Calculated properties

gaseous TeCl⁻ (singlet, anion of: tellurium monochloride) was studied in ωB97X-D3(BJ), where its Te-Cl distance equals 2.425 Å. Within ωB97X-D3(BJ), gaseous TeCl4⁻ (doublet, anion of: tellurium tetrachloride) is found to have a Te-Cl distance (center to ligand) of 2.476 Å, a smallest Cl-Te-Cl angle of 88 degrees and a largest Cl-Te-Cl angle of 163 degrees. gaseous TeCl(SMe)⁻ (doublet, anion of: chloro(methanethiolato)tellurium) was studied in ωB97X-D3(BJ), where its Te-Cl distance equals 2.726 Å, its Te-S distance equals 2.436 Å and its Cl-Te-S angle equals 156 degrees.